First-principles data

- gas-phase dissociation GaHMe2⁻ → GaMe2⁻ + H: ωB97M-V//ωB97X-D3(BJ) (remark: not checked against measurements; the ion is at best metastable) energy of dissociation at 0 K 2.34 eV